Calculations on Cs2HfCl4Br2 in I4/mmm with r2SCAN (remark: without LO-TO splitting) yield a highest phonon wavenumber at q = 0 (without LO–TO splitting) of 308 cm^-1.